Calculated properties

At the PBEsol on r²SCAN+rVV10 geometries level, Si-alloyed BaZrO3 perovskite with 1 Si on the Zr sublattice per 8 formula units (stress-free, space group Cm, pseudocubic axes a ≤ b ≤ c) (remark: not checked against measurements; its symmetry isn't settled) shows a mean Born dynamical charge of silicon in the a direction of 4.70 e, an average Z*bb(Si) of 4.70 e, a mean cc component of the Born effective charge tensor of Si of 4.70 e, a mean Born dynamical charge of oxygen in the a direction of -2.87 e, an average Z*bb(O) of -2.87 e and a mean cc component of the Born effective charge tensor of O of -2.87 e.